First-principles data

When Al_Fe in monoclinic iron cobalt nickel boride FeCoNi2B4 [Pm] (on 1 of 4 sublattice sites) is calculated with DFT-r2SCAN, the mean density of states in a window of roughly ±0.4 eV centred on EF is 0.402 states/eV per atom.
When Cl_S in cubic La4Se3S [Pm-3m] (on 1 of 4 sublattice sites) is calculated with DFT-PBE, the mean density of states in a window of roughly ±0.4 eV centred on EF is 0.635 states/eV per atom.